{"formula": "Bi4S5Te", "sg": "C2/m", "xc": "HSE06+SOC", "electrical conductivity per relaxation time σ/τ of the undoped material at 300 K [×10¹⁸ per Ω m s]": 0.0054, "electrical conductivity per relaxation time σ/τ of the undoped material at 600 K [×10¹⁸ per Ω m s]": 0.45, "electrical conductivity per relaxation time σ/τ of the undoped material at 900 K [×10¹⁸ per Ω m s]": 2.4}